Simulation summary

With DFT-PBEsol, we obtain for the Mg-Pt-Cu compound Mg₂Pt₅Cu (space group No. 139) an electrical resistivity at 300 K of 9.7 μΩ-cm.